First-principles data

* cubic Mg2Si, (111) in-plane biaxial strain of +1%: AM05 strain energy Es 1.568 meV/atom, half-trace of the in-plane stress tensor (compression negative) 1.261 GPa